DFT results

Within r²SCAN, Ta2GaC MAX phase (P63/mmc) (+1% uniaxial strain along [0001]) is found to have a theoretical band gap of 0.00 eV.
Within PW91, Sr2InVO6 (Fm-3m, #225) (shear strain of +1.5% between the [110] and [001] directions) is found to have a theoretical band gap of 1.68 eV.
Within HSE06@PBE, K2GeAs2 (Ibam) (+2% biaxial strain in the (001) plane) is found to have a theoretical band gap of 1.50 eV.
HfZrGe2Si2 (C2) (on the lattice of HfTiGe2Si2) was studied in GGA-PBE, where its theoretical band gap equals 0.00 eV.
Within r²SCAN, MnNi3Al2 (P4/mmm, #123) (uniaxially strained by -0.75% along [100]) is found to have a theoretical band gap of 0.00 eV.
Within PBE+D3(BJ), Al3PAsSb (Cm, #8) (cell parameters taken from Ga3PAsSb) is found to have a theoretical band gap of 0.90 eV.
Co3Ge2Se2 (R-3m, #166) (uniaxially strained by +1.2% along [0001]) was studied in GGA-PBEsol, where its theoretical band gap equals 0.00 eV.
SnTiO4 (P-3m1, #164) was studied in HSE03, where its theoretical band gap equals 3.86 eV.
ScBi2AlO6 (R3) was studied in LAK, where its theoretical band gap equals 3.56 eV.
Within HSE, Zn2SiMoO7 (Cm, #8) is found to have a theoretical band gap of 3.76 eV.
RbPb2Cl5 (I4/mcm) (at 3 GPa) was studied in r2SCAN0, where its theoretical band gap equals 5.56 eV. Experiment gives RbPb2Cl5 (monoclinic, P21/c) at ambient pressure a band gap of 4.83 eV.
SnPtS4 (P2/m, #10) (biaxially strained by -1.5% in the (001) plane) was studied in PBE+D3(BJ) (remark: doubtful: the k-points may have missed a band edge, or a crossing of bands), where its theoretical band gap equals 0.66 eV.